| Crystal | System | Theory | Remark | E_z in the film (+z along the out-of-plane polarization) [MV/cm] |
|---|---|---|---|---|
| short-circuited Mo(110)/Pca2_1-Hf₀.₅Zr₀.₅O₂(001)/Mo(110) heterostructure | 8 cation planes thick, ordered alloy, bcc Mo strained to fit the film, abrupt single-domain model, polarization counted from cubic fluorite, with Nb in place of all the outermost cations and 1/2 O added for each outermost cation at its top interface, polarized away from the top interface | LDA on r2SCAN+rVV10 geometries | not checked against measurements | -3.4 |